K2Na2SeTe (P4mm); r2SCAN meta-GGA; calculated minimum direct band gap 2.498 eV